{"compound": "the gas-phase reaction Mo(N(CH3)2)4 + Si(NH2)4 → Mo(N(CH3)2)3(NH2) + Si(NH2)3(N(CH3)2)", "system": "second reactant: a molecular model of an amino group; surface modeled: silicon nitride", "method": "ωB97X-D3(BJ)", "molar reaction entropy ΔrS at T = 298 K and p = 1 bar [J/(mol K)]": 26.1, "reaction zero-point energy change ΔE_ZPE [kJ/mol]": 1.4}
{"compound": "oxidative addition reaction RhH(PF3)3 + SiH2Cl2 → RhH(SiH2Cl)Cl(PF3)3 in the gas phase", "method": "ωB97X-D3(BJ)", "remark": "the path may end in a higher isomer of the product", "molar reaction entropy ΔrS at T = 298 K and p = 1 bar [J/(mol K)]": -186.2, "reaction zero-point energy change ΔE_ZPE [kJ/mol]": 7.4}
{"compound": "gas-phase protolysis TaH3Cp2 + PH3 → TaH3(PH2)Cp + CpH", "method": "ωB97X-D3(BJ)", "molar reaction entropy ΔrS at T = 298 K and p = 1 bar [J/(mol K)]": 48.9, "reaction zero-point energy change ΔE_ZPE [kJ/mol]": -0.2}
{"compound": "gas-phase reaction between YCl3 and SiF2 yielding the insertion product Y(SiClF2)Cl2", "method": "ωB97X-D3(BJ)", "remark": "the bond is only partly broken in the product", "molar reaction entropy ΔrS at T = 298 K and p = 1 bar [J/(mol K)]": -154.7, "reaction zero-point energy change ΔE_ZPE [kJ/mol]": 5.8}
{"compound": "homogeneous gas reaction in which TaH2(CH3O)3 and SiH4 swap ligands to yield TaH3(CH3O)2 and SiH3OCH3", "method": "ωB97X-D3(BJ)", "molar reaction entropy ΔrS at T = 298 K and p = 1 bar [J/(mol K)]": 32.5, "reaction zero-point energy change ΔE_ZPE [kJ/mol]": 0.4}
{"compound": "gas-phase protolysis Ni(CH2CHCH2)Cp + HN(CH3)2 → Ni(N(CH3)2)Cp + CH3CHCH2", "method": "ωB97X-D3(BJ)", "molar reaction entropy ΔrS at T = 298 K and p = 1 bar [J/(mol K)]": 36.1, "reaction zero-point energy change ΔE_ZPE [kJ/mol]": -7.4}
{"compound": "gas-phase allyl/chloride exchange between (C5H5)Ni(C3H5) and BCl3, forming (C5H5)NiCl and BCl2CH2CHCH2", "method": "ωB97X-D3(BJ)", "molar reaction entropy ΔrS at T = 298 K and p = 1 bar [J/(mol K)]": 43.9, "reaction zero-point energy change ΔE_ZPE [kJ/mol]": -1.8}
{"compound": "gas-phase reaction WO(CH3O)3Cl + CH3OH → WO(CH3O)4 + HCl", "method": "ωB97X-D3(BJ)", "molar reaction entropy ΔrS at T = 298 K and p = 1 bar [J/(mol K)]": -32.2, "reaction zero-point energy change ΔE_ZPE [kJ/mol]": -11.4}
{"compound": "gas-phase reaction TaBr4I + HI → TaBr3I2 + HBr", "method": "ωB97X-D3(BJ)", "molar reaction entropy ΔrS at T = 298 K and p = 1 bar [J/(mol K)]": -2.0, "reaction zero-point energy change ΔE_ZPE [kJ/mol]": 1.3}
{"compound": "the gas-phase ligand exchange Ir(hfac)(CO)2 + BH3 → IrH(CO)2 + BH2OC(CF3)(CHC(CF3)(O))", "system": "hfac: hexafluoroacetylacetonate", "method": "ωB97X-D3(BJ)", "molar reaction entropy ΔrS at T = 298 K and p = 1 bar [J/(mol K)]": 46.7, "reaction zero-point energy change ΔE_ZPE [kJ/mol]": 9.4}
{"compound": "gas-phase ligand exchange Ru(MeCp)2 + Al(CH3)3 → Ru(MeCp)(CH3) + Al(MeCp)(CH3)2", "method": "ωB97X-D3(BJ)", "molar reaction entropy ΔrS at T = 298 K and p = 1 bar [J/(mol K)]": 46.9, "reaction zero-point energy change ΔE_ZPE [kJ/mol]": -4.8}
{"compound": "gas-phase reaction MoO(CH3O)2Cl2 + CH3OH → MoO(CH3O)3Cl + HCl", "method": "ωB97X-D3(BJ)", "molar reaction entropy ΔrS at T = 298 K and p = 1 bar [J/(mol K)]": -8.0, "reaction zero-point energy change ΔE_ZPE [kJ/mol]": -10.5}
{"compound": "the gas-phase reaction Hf(OMe)3(SMe) → Hf(OMe)3 + SMe", "method": "PBE0-D3(BJ)", "remark": "not checked against measurements", "ΔS of reaction at T = 298 K and p = 1 bar [J/(mol K)]": 166}
{"compound": "the gas-phase oxidative addition IrH(CO)3 + HI → IrH2I(CO)3", "method": "ωB97X-D3(BJ)", "remark": "the path may end in a higher isomer of the product", "molar reaction entropy ΔrS at T = 298 K and p = 1 bar [J/(mol K)]": -153.9, "reaction zero-point energy change ΔE_ZPE [kJ/mol]": 14.4}
{"compound": "gas-phase reaction In(CH3)2Cl + HCl → In(CH3)Cl2 + CH4", "method": "ωB97X-D3(BJ)", "molar reaction entropy ΔrS at T = 298 K and p = 1 bar [J/(mol K)]": -10.3, "reaction zero-point energy change ΔE_ZPE [kJ/mol]": 9.5}
{"compound": "the gas-phase ligand exchange TiHI3 + SiH4 → TiH2I2 + SiH3I", "method": "ωB97X-D3(BJ)", "molar reaction entropy ΔrS at T = 298 K and p = 1 bar [J/(mol K)]": 27.0, "reaction zero-point energy change ΔE_ZPE [kJ/mol]": -2.9}
{"compound": "homogeneous gas reaction in which IrHF5 and BH3 swap ligands to yield IrH2F4 and BH2F", "method": "ωB97X-D3(BJ)", "remark": "a species has a lower, rearranged form", "molar reaction entropy ΔrS at T = 298 K and p = 1 bar [J/(mol K)]": 16.6, "reaction zero-point energy change ΔE_ZPE [kJ/mol]": 4.7}